Computed values

| crystal | system | functional | N 2p weight in the hole orbital created by vertical ionization [%] | H 1s weight in the hole orbital created by vertical ionization [%] | Sc 3d weight in the hole orbital created by vertical ionization [%] | √⟨r²⟩ of the orbital emptied upon vertical ionization [Å] |
|---|---|---|---|---|---|---|
| gaseous ScCl2(NMe2) | name: dichloro(dimethylamido)scandium | ωB97M-V//ωB97X-D3(BJ) | 66 | 17 | 10 | 1.5 |